First-principles data

r²SCAN+rVV10 + harmonic transition-state theory on rescaled r²SCAN geometries and vibrations run on titanium nitride (Fm-3m), interstitial S (S(i)) diffusion, resting state: S_N + kicked-out N (remark: not checked against measurements; the small cell strains the interstitial, raising its energy; the small cell strains the saddle, raising its energy; most of the impurity would be trapped at vacancies, so a measured diffusivity would be lower) finished: log10 diffusivity (m²/s, T = 100 °C) = -46.8, log10 diffusivity (m²/s, T = 400 °C) = -28.9, log10 diffusivity (m²/s, T = 800 °C) = -20.7, activation energy for diffusion from the Arrhenius slope at 400 °C = 2.96 eV, log10 of the diffusion pre-exponential factor D0 (m²/s) at 400 °C = -6.8
r²SCAN + harmonic transition-state theory run on excess carbon atom in a-Ti42Si8N50, averaged over structural models, excluding tunneling (remark: not checked against measurements; the glass itself settled at a saddle, which makes this unsure; a site's energy may be too low, if the glass itself settled; for H in metallic glasses such barriers are mostly above the measured ones; a learned potential made the glass; may be off by several orders of magnitude) finished: log₁₀[D(25 °C)/(m²/s)] = -64.2, log₁₀[D(100 °C)/(m²/s)] = -52.6, log₁₀[D(400 °C)/(m²/s)] = -32.1
PBEsol + harmonic transition-state theory on rescaled r²SCAN geometries and vibrations run on copper dialuminide (I4/mcm), interstitial C (C(i)) diffusion, fastest direction: [001] (remark: not checked against measurements) finished: log10 diffusivity (m²/s, T = 100 °C) = -15.2, log10 diffusivity (m²/s, T = 400 °C) = -10.8, log10 diffusivity (m²/s, T = 800 °C) = -8.8, activation energy for diffusion from the Arrhenius slope at 400 °C = 0.72 eV, log10 of the diffusion pre-exponential factor D0 (m²/s) at 400 °C = -5.4
RPBE + harmonic transition-state theory on rescaled r²SCAN geometries and vibrations run on TiSi (Pnma), F migration by the interstitial mechanism, in the slowest direction, along [001] (remark: not checked against measurements; most of the impurity would be trapped at vacancies, so a measured diffusivity would be lower) finished: log10 diffusivity (m²/s, T = 100 °C) = -24.7, log10 diffusivity (m²/s, T = 400 °C) = -16.4, log10 diffusivity (m²/s, T = 800 °C) = -12.6, activation energy for diffusion from the Arrhenius slope at 400 °C = 1.38 eV, log10 of the diffusion pre-exponential factor D0 (m²/s) at 400 °C = -6.1
PBEsol + harmonic transition-state theory on rescaled r²SCAN geometries and vibrations run on TiSi2 (Fddd), S migration by the interstitial mechanism, at rest S takes a site of Si and pushes that atom out, with a the shortest axis and c the longest, in the slowest direction, along [100] (remark: not checked against measurements; most of the impurity would be trapped at vacancies, so a measured diffusivity would be lower) finished: log10 diffusivity (m²/s, T = 100 °C) = -20.5, log10 diffusivity (m²/s, T = 400 °C) = -14.4, log10 diffusivity (m²/s, T = 800 °C) = -11.6, activation energy for diffusion from the Arrhenius slope at 400 °C = 1.02 eV, log10 of the diffusion pre-exponential factor D0 (m²/s) at 400 °C = -6.8
RPBE + harmonic transition-state theory on rescaled r²SCAN geometries and vibrations run on nickel monosilicide (Pnma), interstitial He (He(i)) diffusion, path through substitutional He formed by Si kick-out, along the minimum-D direction [100] (remark: not checked against measurements; most of the impurity would be trapped at vacancies, so a measured diffusivity would be lower) finished: log10 diffusivity (m²/s, T = 100 °C) = -19.5, log10 diffusivity (m²/s, T = 400 °C) = -13.5, log10 diffusivity (m²/s, T = 800 °C) = -10.7, activation energy for diffusion from the Arrhenius slope at 400 °C = 1.00 eV, log10 of the diffusion pre-exponential factor D0 (m²/s) at 400 °C = -6.0
PBEsol + harmonic transition-state theory on rescaled r²SCAN geometries and vibrations run on tantalum nitride (P-6m2), interstitial C (C(i)) diffusion, in its stable configuration C displaces N and occupies its site, in the direction of fastest diffusion, which lies in the (001) plane (remark: not checked against measurements; a lower path may have been missed; most of the impurity would be trapped at vacancies, so a measured diffusivity would be lower) finished: log10 diffusivity (m²/s, T = 100 °C) = -38.6, log10 diffusivity (m²/s, T = 400 °C) = -24.3, log10 diffusivity (m²/s, T = 800 °C) = -17.7, activation energy for diffusion from the Arrhenius slope at 400 °C = 2.38 eV, log10 of the diffusion pre-exponential factor D0 (m²/s) at 400 °C = -6.5
PBEsol + harmonic transition-state theory on rescaled r²SCAN geometries and vibrations run on tungsten disilicide (I4/mmm), interstitial B (B(i)) diffusion, along the slowest direction, in the (001) plane (remark: not checked against measurements; most of the impurity would be trapped at vacancies, so a measured diffusivity would be lower) finished: log10 diffusivity (m²/s, T = 100 °C) = -36.5, log10 diffusivity (m²/s, T = 400 °C) = -23.0, log10 diffusivity (m²/s, T = 800 °C) = -16.7, activation energy for diffusion from the Arrhenius slope at 400 °C = 2.25 eV, log10 of the diffusion pre-exponential factor D0 (m²/s) at 400 °C = -6.2